{"compound": "a shorted capacitor of wurtzite AlN (0001) between Pt(111) electrodes", "system": "8 cation planes thick, fcc Pt strained to fit the film, abrupt single-domain model, with 1/3 H added for each outermost cation at its top interface, polarized away from the top interface, planes counted from the interface that the polarization points away from", "method": "r²SCAN+rVV10", "remark": "not checked against measurements; an electrode reconstructed", "out-of-plane polar displacement of cations relative to anions in cation layer 7 [Å]": 0.59, "out-of-plane polar displacement of cations relative to anions in cation layer 8 [Å]": 0.63}
{"compound": "short-circuited capacitor of tetragonal P4mm PbTiO₃ (001) between a SrO-terminated SrRuO₃(001) bottom electrode and a SrO-terminated SrMoO₃(001) top electrode", "system": "17 cation planes thick, ending in TiO2, cubic perovskite SrRuO3 and cubic perovskite SrMoO3 strained to fit the film, abrupt single-domain model, polarized away from the top interface, reached by spontaneous reversal from the opposite polarity, planes counted from the interface that the polarization points away from", "method": "r²SCAN+rVV10", "remark": "not checked against measurements", "out-of-plane polar displacement of cations relative to anions in cation layer 7 [Å]": 0.25, "out-of-plane polar displacement of cations relative to anions in cation layer 8 [Å]": 0.31, "out-of-plane polar displacement of cations relative to anions in cation layer 9 [Å]": 0.25, "out-of-plane polar displacement of cations relative to anions in cation layer 10 [Å]": 0.32, "out-of-plane polar displacement of cations relative to anions in cation layer 11 [Å]": 0.25, "out-of-plane polar displacement of cations relative to anions in cation layer 12 [Å]": 0.31}
{"compound": "W(110)/w-Al₀.₆₇Sc₀.₃₃N(0001)/W(110) capacitor in short circuit", "system": "8 cation planes thick, ordered alloy with zigzag chains of the rarer cation, bcc W strained to fit the film, abrupt single-domain model, with 1 N added for each outermost cation at its top interface, polarized toward the top interface, planes counted from the interface that the polarization points away from", "method": "r²SCAN+rVV10", "remark": "not checked against measurements", "out-of-plane polar displacement of cations relative to anions in cation layer 7 [Å]": 0.53, "out-of-plane polar displacement of cations relative to anions in cation layer 8 [Å]": 0.55}
{"compound": "a shorted capacitor of wurtzite Al0.67Sc0.33N (0001) between Ta-ended TaN(111) electrodes", "system": "8 cation planes thick, ordered alloy with zigzag chains of the rarer cation, rock-salt TaN strained to fit the film, abrupt single-domain model, polarized from bottom to top, with one N moved from the film's outermost layer into the electrode at the bottom interface, one per 55 Å², neutral cell, planes counted from the interface that the polarization points away from", "method": "r²SCAN+rVV10", "remark": "not checked against measurements; the electrode is strained by up to 5.4%; an electrode reconstructed", "out-of-plane polar displacement of cations relative to anions in cation layer 7 [Å]": 0.47, "out-of-plane polar displacement of cations relative to anions in cation layer 8 [Å]": 0.44}
{"compound": "short-circuited Ir/KNbO₃/Ir heterostructure (tetragonal P4mm film, all layers (001)-oriented)", "system": "16 cation planes, NbO₂/KO terminated (bottom/top), fcc Ir electrodes strained to the film, abrupt monodomain model, P pointing toward the top interface, planes counted from the interface P points away from", "method": "r²SCAN+rVV10", "remark": "not checked against measurements", "out-of-plane polar displacement of cations relative to anions in cation layer 7 [Å]": 0.15, "out-of-plane polar displacement of cations relative to anions in cation layer 8 [Å]": 0.09, "out-of-plane polar displacement of cations relative to anions in cation layer 9 [Å]": 0.15, "out-of-plane polar displacement of cations relative to anions in cation layer 10 [Å]": 0.09, "out-of-plane polar displacement of cations relative to anions in cation layer 11 [Å]": 0.15, "out-of-plane polar displacement of cations relative to anions in cation layer 12 [Å]": 0.09}
{"compound": "short-circuited CoSi₂/o-Hf₀.₅Zr₀.₅O₂/CoSi₂ heterostructure (polar Pca2_1 phase, Si-terminated electrodes, all layers (001)-oriented)", "system": "8 cation planes thick, ordered alloy, fluorite-type CoSi2 strained to fit the film, abrupt single-domain model, polarization counted from cubic fluorite, with 1 O added for each outermost cation at its top interface, polarized away from the top interface, planes counted from the interface that the polarization points away from", "method": "r²SCAN+rVV10", "remark": "not checked against measurements; the electrode is strained by up to 5.1%", "out-of-plane polar displacement of cations relative to anions in cation layer 7 [Å]": 0.29}